compound; space group; system; theory; remark; result
rearranged form of amorphous Si3N4 with F and NH, after adsorbing 3.4 HF per nm²; -; 1.16 nm^2 surface supercell; r²SCAN+rVV10; "a rebuilt layer, which a real surface needn't reach; one patch of a glass that a learned potential made"; "mean Bader charge before the modification (lifted surface N bonded to 1 H of the added atoms) -2.00 e; mean Bader charge after the modification (lifted surface N bonded to 1 H of the added atoms) -1.61 e"
bare monoclinic-phase HfO2 (001) substrate; -; "surface Hf atom (bonded to 6 O, and to O of the adsorbate; 1.2 Å below the adsorbate-free surface's top heavy atom) beside adsorbed atomic O, coverage = 0.95/nm2"; PBEsol ΔSCF on r²SCAN+rVV10 geometries; "its lab check passed, but had no case like this; the surface is metastable, as it has a lower form; its calibration, in a metal, may not carry over; less sure for a transition metal in a compound"; core-level Hf 4f7/2 binding energy (from the vacuum level of the adsorbate-free surface, calibrated to one measured line) 21.74 eV
alpha-Al2O3; R-3c, rhombohedral; La–C defect pair (La_Al–C_Al), charge -2, spin 1/2, about C1 symmetry, nucleus: Al with 6 O at 1.78 to 2.05 Å, 2.8 Å from the atom with the most spin; DD-PBE0 on HSE06 geometries; -; "quadrupole coupling eQVzz/h of ²⁷Al -4.79 MHz; net spin on the atom (in its Voronoi cell) 0.010 electrons"
pristine (110) facet of rutile-type TiO2; -; "S atom (in SH; bonded to H, and to Ti of the surface; accepting an H bond from O) of the adsorbed product of the step H2S → SH* + H* (H2S dissociates at a bond to H), coverage = 0.87/nm2"; r²SCAN ΔSCF on r²SCAN+rVV10 geometries; "its lab check passed, but had no case like this; the product may have lower forms"; core-level S 2p3/2 binding energy (from the vacuum level of the adsorbate-free surface, calibrated to one measured line) 167.43 eV
SiCl2F adsorbed on the Co/Si termination of CoSi2(110); -; -; r²SCAN+rVV10//rev-vdW-DF2; the same calculation in rev-vdW-DF2 missed its lab check; formation energy (against HF(g), SiH4(g), HCl(g) and H2(g)) -4.12 eV
a free-standing (001) film of 6 cation layers cut from polar orthorhombic (Pca21) ZrO2; -; polar axis c, 1×2 cell, with 2 × (OH⁻ added on the positive face and H⁺ added on the negative face), doped with 2 Ga for Zr and 1 O vacancy per 53 Å² cell, dopants in the outermost cation layer at the polarization's positive face; r²SCAN+rVV10; "not checked against measurements; includes a lasting rearrangement of the host; sensitive to the arrangement of H"; change on doping in the vacuum-level step (polarization's positive face minus polarization's negative face) -0.30 eV
amorphous ternary oxide containing indium and gallium in a mole ratio of 2 to 1; -; O atom (bonded to 4 In at 2.15 to 2.58 Å), defect-free quenched configuration #6; LAK on r²SCAN geometries; "such values missed their lab check; a learned potential made the glass"; quadrupole coupling C_Q of ¹⁷O 3.41 MHz
Nb1 Si2; P6_222, hexagonal; vacancy-mediated migration of Mn, substituting for Nb, as a complex with a vacant Nb site; optB86b-vdW on r²SCAN geometries; -; magnetic moment of Mn (at the transition state) 1.44 μB